Computed values

monoclinic Ca2YCu4Ge4 (space group C2/m, #12), Hf_Ca, site fraction 1/6 by GGA-PBEsol => substitution energy -0.42 eV
monoclinic YFeF6 (space group C2/m, #12), 2D sheet, 1 monolayer by r²SCAN => magnetization M 0.62 μB/atom
trigonal Ti2WRu6Al3 (space group P-3m1, #164) by r²SCAN => cell parameter a 4.296 Å, c lattice constant 10.50 Å
cubic K2RuBr6 (space group Fm-3m, #225), Cl_Br, site fraction 1/24 by GGA-PBEsol => substitution energy -0.26 eV
cubic barium disilicide (space group P4332, #212), Cr_Si, site fraction 1/16 by GGA-PBEsol (remark: doubtful) => total magnetic moment per cell 4 μ_B
monoclinic HfTi3Ge2Si6 (space group C2, #5), Al_Ge (10-fold site), site fraction 1/6 by HSE (remark: doubtful: it includes the strain energy of another functional's geometry) => substitution energy 0.15 eV
cubic YGaF6 (space group Fm-3m, #225) by GGA-PBEsol (remark: without LO-TO splitting) => ω_max(Γ) 638 cm-1
Sc4TeSe (space group Cmcm) by PET-OMat-S (machine-learned potential) => G_VRH 38.78 GPa, E_Hill 98.66 GPa, Γ-point frequency of the computational cell's topmost phonon branch 291.9 cm-1, mixing enthalpy with respect to I4/mmm Sc2Te and I4/mmm Sc2Se 24.34 meV atom⁻¹, Poisson's ratio (Voigt–Reuss–Hill average) 0.272, longitudinal wave velocity of the polycrystalline aggregate 4.974 km s⁻¹
Ag2TeSe4 (space group Pbam), V substituting for Te, 1 in 4 by r2SCAN+rVV10 => electronic DOS in a window of about ±0.4 eV centered on the Fermi energy 0.322 states/eV per atom, spin polarization around the Fermi energy 15.84 %, total magnetic moment per cell 1.305 μ_B, maximum spin magnetic moment on a single atom 1.802 μ_B
hexagonal Ta5Si3N (space group P63/mcm, #193), neutral V_Ta (17-fold site), 36-atom simulation cell, with respect to the elemental phases by r2SCAN+SOC (remark: doubtful: it includes the strain energy of another functional's geometry) => formation enthalpy 2.22 eV
tetragonal BaAgCuSb2 (space group P4/nmm, #129), (100) surface plane, film 7.1 angstroms in thickness by r²SCAN => electronic DOS in a window of about ±0.2 eV centered on the Fermi energy 0.449 states/eV per atom
epsilon-molybdenum(VI) oxide, Bi_Mo, with 25% bismuth by HSE => computed largest energy gap near the Fermi level 2.560 eV, computed HOMO-LUMO gap 2.560 eV, total magnetic moment per cell 1 μ_B; vs lab value: undoped MoO3 (α, orthorhombic): band gap 3.0 eV (bulk, approximate value)